Computed values

Crystal; Space group; Case; Method; Remark; Isotropic ²⁷Al HFCC [MHz]; ²⁷Al anisotropic hyperfine constant b (A∥ = a + 2b) [MHz]
wurtzite AlN; P63mc; Ga on Al's site next to Ge on Al's site, charge 0, spin 1/2, about Cs symmetry, nucleus: Al with 4 N at 1.86 to 1.90 Å, 3.16 Å from the atom with the most spin, mean of 2 alike; DD-PBE0 on HSE06 geometries; "this charge is never the stable one; rough, as it's sensitive to the k-mesh; the isotropic part lacks core polarization"; 13.5; 1.38